Computed values

r²SCAN+D4 gives monoclinic ordered CdSe$_{0.125}$S$_{0.125}$Te$_{0.75}$ (space group Cm) (remark: doubtful: it includes the strain energy of another functional's geometry) a mixing enthalpy with respect to Pm Cd$_{4}$SeTe$_{3}$ and Pm Cd$_{4}$STe$_{3}$ of 0.208 meV atom⁻¹.